Simulation summary

[r²SCAN+rVV10] C13H16Ru [P-1, no. 2]: energy of formation = 0.0 eV per atom